Simulation summary

* surface reaction SiFN(CH₃)₂* → SiN(CH₃)₂* + F* on the Si-terminated PtSi(011) surface (axes b < a < c): rev-vdW-DF2 (remark: this method missed its lab check) Ea from the adsorbed reactant 0.86 eV
* CH₃CHCH₃* → CH₃CCH₃* + H* on C49 TiSi₂(021) (Si-terminated, a < c < b setting): RPBE//rev-vdW-DF2 (remark: the saddle has no imaginary mode on a rigid slab) Ea from the adsorbed reactant 1.18 eV
* *CH₃N(CH₂)CH₂CH₂N(CH₃)CH₃ → *CH₃N(CH₂)CH₂CHN(CH₃)CH₃ + *H on the Co/Si-terminated CoSi(100) facet: r2SCAN+rVV10//rev-vdW-DF2 (remark: the same calculation in rev-vdW-DF2 missed its lab check; the slab's lower magnetic state isn't used) Ea from the adsorbed reactant 1.19 eV
* decomposition of adsorbed Ti(CH₃CH(CH₂)CH₃)F₃ into adsorbed TiF₃ and adsorbed CH₃CH(CH₂)CH₃ on the Al-terminated (110) surface of Al₃Ti: RPBE//rev-vdW-DF2 (remark: the saddle has no imaginary mode on a rigid slab; the program warned about an electronic state) Ea from the adsorbed reactant 0.83 eV
* reaction Al(C2H5)(hfac)* → Al(hfac)* + C2H5* on Al-terminated θ-CuAl2(001), hfac: hexafluoroacetylacetonate: optB88-vdW//rev-vdW-DF2 (remark: the same calculation in rev-vdW-DF2 missed its lab check) Ea from the adsorbed reactant 1.16 eV
* the reaction Ru(dmbd)(CO)3* → Ru(CO)3* + dmbd* on Ru(0001) precovered with 10.1 H per nm², 1.59 nm² cell, dmbd: 2,3-dimethylbutadiene: RPBE//rev-vdW-DF2 (remark: the search may have missed a lower arrangement of the layer; a lower path may have been missed; only an estimate, as no saddle converged) Ea from the adsorbed reactant 0.35 eV, ETS − E(gas-phase reactant) 0.07 eV
* surface reaction Al(CH₃)BrCl(a) → AlBrCl(a) + CH₃(a) over Al-terminated TiAl(110) (γ phase): rev-vdW-DF2 (remark: this method missed its lab check) Ea from the adsorbed reactant 0.34 eV, ETS − E(gas-phase reactant) -1.42 eV
* reaction Rh(acac)(CO)2* → Rh(CH3C(O)CHC(CH2)O)(CO)2* + H* on Rh(111) precovered with 5.1 O per nm², 1.57 nm² cell, acac: acetylacetonate: rev-vdW-DF2 (remark: this method missed its lab check on clean surfaces' barriers) Ea from the adsorbed reactant 0.44 eV, ETS − E(gas-phase reactant) -2.11 eV, coverage-induced shift of the transition-state energy from its clean-surface value, both relative to the gas phase 0.81 eV